DFT results

At the HSE level, the B_C-Mg_C complex in cubic diamond (carbon) (charge +1, spin 1, about C3v symmetry, nucleus: C with 4 C at 1.53 to 1.54 Å, 2.35 Å from the atom with the most spin, mean of 6 alike) shows a principal ¹³C hyperfine coupling constant of smallest magnitude of 8.92 MHz, a ¹³C hyperfine tensor eigenvalue with the second-largest absolute value of 9.06 MHz, a largest-magnitude principal component of the carbon-13 HFC tensor of 16.6 MHz and a core polarisation term of the ¹³C isotropic HFCC of -2.44 MHz. According to HSE, Sc on Ga's site next to interstitial N in wurtzite GaN [P63mc] (in its lowest form at each charge) (remark: not checked against measurements) has a P_min (q = 0), lowest principal value of the elastic dipole tensor P_ij (P > 0 for expansion) of 13.9 eV, a middle principal value of the elastic dipole tensor P_ij at q = 0 (positive = expands the crystal) of 17.4 eV and a highest principal component of the elastic dipole tensor, P_max (charge state 0, positive for expansion of the host) of 27.7 eV. According to HSE06 on r²SCAN geometries, an O atom (bonded to 1 In and 3 Zn; 3.15 Å from the defect) at two interstitial H from a split H2 (charge 0; as one H on metal and a hydroxyl; the metals nearest to either H are Zn at 1.9 Å, In at 1.9 Å, Ga at 2.4 Å, In at 2.5 Å and Zn at 3.2 Å) in low-density amorphous structure of InGaZnO4 at 4.75 grams per cubic centimetre (remark: such values missed their lab check; a learned potential made the glass) has a ¹⁷O quadrupolar coupling constant C_Q of 1.78 MHz. According to DD-PBE0 + transition-state theory with r²SCAN prefactors, interstitial O2 in a-InGaZnO with In:Ga:Zn = 1:2:1 (mean over sites beside voids) (remark: a learned potential made the glass; not checked against measurements; it may sooner change its charge at most sites; a lower hop is often missed; one hop doesn't show how mobile it is) has a decimal logarithm of the lowest-barrier O2 hopping rate per second at 100 °C, charge 0 of -13.7, a decimal logarithm of the lowest-barrier O2 hopping rate per second at 250 °C, charge 0 of -6.2 and a decimal logarithm of the lowest-barrier O2 hopping rate per second at 400 °C, charge 0 of -2.1. According to r²SCAN+rVV10, (0001)-oriented wurtzite Al0.86B0.14N between shorted (111)-oriented rhodium electrodes (8 cation planes thick, ordered alloy with zigzag chains of the rarer cation, fcc Rh strained to fit the film, abrupt single-domain model, planes counted from the interface that the polarization points away from) (remark: not checked against measurements) has a layer-averaged cation Bader charge (cation layer 1) of 2.36 e, a layer-averaged cation Bader charge (cation layer 2) of 2.36 e, a layer-averaged cation Bader charge (cation layer 3) of 2.36 e, a layer-averaged cation Bader charge (cation layer 4) of 2.36 e, a layer-averaged cation Bader charge (cation layer 5) of 2.36 e and a layer-averaged cation Bader charge (cation layer 6) of 2.36 e. At the TASK on r²SCAN+rVV10 geometries level, (0001)-oriented wurtzite AlN between shorted (111)-oriented platinum electrodes (8 cation planes thick, fcc Pt strained to fit the film, abrupt single-domain model, with 1/3 H added for each outermost cation at its top interface, polarized away from the top interface) (remark: the same calculation in HSE06 missed its lab check; an electrode reconstructed) shows a Schottky barrier for electrons Φ_Bn (P away from the contact) of 4.24 eV, an electron barrier height for polarization directed toward the interface of 4.40 eV, a hole Schottky barrier height with polarization pointing away from the interface of 1.78 eV and a hole injection barrier at the electrode to which the polarization points of 1.62 eV. At the HSE level, interstitial H next to interstitial O in bixbyite In2O3 [Ia-3] (net spin 0 μB at charge +1 and 1 μB at charge 0, in a metastable form at charge +1) (remark: a lower electronic state was found; one charge is never the lowest (negative U); one vibration describes it poorly; from an extrapolated curve; such values missed their lab check) shows a Huang–Rhys factor on the q = 0 potential energy surface, starting from the q = +1 structure of 120. At the HSE06 ΔSCF on r²SCAN+rVV10 geometries level, an N atom (bonded to 2 C and Sn; N-C 1.37 to 1.46 Å, N-Sn 2.10 Å) of intact adsorbed Sn(NMe2)4 on bare β-Si3N4 (0001) surface (coverage 0.67 per nm²) (remark: its lab check passed, but had no case like this; the surface is metastable, as it has a lower form) shows a BE(N 1s) relative to E_vac of the surface prior to adsorption (single-line experimental calibration) of 404.61 eV and a N 1s core-level shift with respect to the substrate line of 1.95 eV.